Computed values

HSE06 on r2SCAN geometries run on a-InGaZnO4 (cooling rate 270 K/ps), Ga atom (bonded to 4 O; 3.58 Å from the defect) at an O vacancy (charge 0; the missing O was bonded to 1 In, 1 Ga and 1 Zn; nearest metals Ga at 1.6 Å, In at 2.4 Å, Zn at 2.5 Å, Zn at 2.8 Å and In at 3.0 Å) (remark: such values missed their lab check; a learned potential made the glass; it may ionize in a larger cell) finished: ⁷¹Ga quadrupole coupling C_Q (eQV_zz/h) = 23.2 MHz
ωB97M-V//r2SCAN+rVV10 run on hydroxylated α-cristobalite SiO2(101) (4.9 single silanols/nm²), MoO2Cl2 adsorbed on a full inhibitor layer of (dimethylamino)trimethylsilane (bound by SiMe3(NMe2) + H* → SiC3H9* + C2H7N; 2.5 per nm²), less one molecule per cell,, slab cell with a surface area of 1.63 nm² (remark: not checked against measurements) finished: ΔE_ads for the molecularly adsorbed state (negative = stable) = -0.74 eV
RPBE//rev-vdW-DF2 run on reaction Rh(acac)* + O* → Rh(CH3C(O)CHC(CH2)O)* + OH* on Rh(111), acac: acetylacetonate (remark: the barrier may be too low, as DFT didn't follow the whole path) finished: ΔE‡ from the separately adsorbed reactants = 1.18 eV
one-shot HSE06 on r2SCAN+rVV10 orbitals and geometries run on a free-standing (-111) film of 3 cation layers cut from monoclinic (P21/c) HfO2, with 4 × (O replaced by 2 F) on each face per 44 Å² cell (remark: this method missed its lab check; the k-mesh can miss a band edge) finished: bulk-referenced ionization potential (average of the two surfaces) = 10.60 eV